At the RPBE//rev-vdW-DF2 level, HCOOH(a) → COOH(a) + H(a) on the Ru(10-11) facet shows an activation barrier from the adsorbed reactant of 0.04 eV and an energy of the transition state relative to the gas-phase reactant of 0.03 eV.

According to r²SCAN+rVV10//rev-vdW-DF2, H2O(ads) → OH(ads) + H(ads) on Mo(110) at a CH2CHCH2 precoverage of 2.7 nm⁻² (1.12 nm² surface supercell) (remark: the same calculation in rev-vdW-DF2 missed its lab check on clean surfaces' barriers) has an activation barrier from the adsorbed reactant of 0.36 eV, a reverse activation barrier from the separately adsorbed products of 1.91 eV and an energy of the transition state less that on the clean surface, both relative to the gas of 0.15 eV.

According to RPBE//rev-vdW-DF2, the reaction SiClCH3* → SiCH3* + Cl* on Cu(111) has an activation barrier from the adsorbed reactant of 0.43 eV.

At the optB88-vdW//rev-vdW-DF2 level, the reaction Ir(acac)(CO)2* → Ir(acac)(CO)* + CO* on Ir(111) precovered with 1.2 acac per nm² (1.61 nm² cell, acac: acetylacetonate) (remark: the same calculation in rev-vdW-DF2 missed its lab check on clean surfaces' barriers) shows an activation barrier from the adsorbed reactant of 0.47 eV, an energy of the transition state relative to the gas-phase reactant of -2.39 eV and an energy of the transition state less that on the clean surface, both relative to the gas of 0.16 eV.

At the rev-vdW-DF2 level, the dissociation step *RhCl(CO)2 → *RhCl(CO) + *CO on Cl/Rh(111) with 3.0 Cl atoms per nm² already on the surface (1.01 nm² surface supercell) (remark: this method missed its lab check on clean surfaces' barriers) shows an activation barrier from the adsorbed reactant of 0.12 eV, a reverse activation barrier from the separately adsorbed products of 0.62 eV, an energy of the transition state relative to the gas-phase reactant of -3.33 eV and an energy of the transition state less that on the clean surface, both relative to the gas of -0.04 eV.

According to rev-vdW-DF2, SiHF3(a) → SiHF2(a) + F(a) on the Si-terminated (111) face of TiSi2, Strukturbericht C54 (remark: this method missed its lab check; a pose with a barely broken bond is lower; a lower path, on which other bonds change too, may exist) has an activation barrier from the adsorbed reactant of 1.12 eV.

At the RPBE//rev-vdW-DF2 level, SiHF2(a) → SiF2(a) + H(a) on the W(110) facet shows an activation barrier from the adsorbed reactant of 0.11 eV.

According to r²SCAN+rVV10//rev-vdW-DF2, the reaction Ti(CH3CH(CH3)O)2(NH3)* → Ti(CH3CH(CH3)O)(NH3)* + CH3CH(CH3)O* on N/Ti-terminated TiN(100) (remark: the same calculation in rev-vdW-DF2 missed its lab check) has an activation barrier from the adsorbed reactant of 1.50 eV.